nitrogen-on-oxygen substitutional defect in InGaZnO4 (amorphous, 3 K/ps cooling), on a host O site, original nearest neighbours Ga (1.84 Å), Ga (1.86 Å) and In (2.20 Å)
functional: HSE06 (relaxed in HSE06)
remark: a learned potential made the glass; not checked against measurements, and a related check on crystals missed; one site in one model
ΔE_rxn of O vacancy filling (½N2 reference, charge 0 → -1, E_F = E_C, negative when favored): -0.84 eV
ΔE_rxn of O vacancy filling (½N2 reference, charge +2 → -1, E_F = E_C, negative when favored): -2.73 eV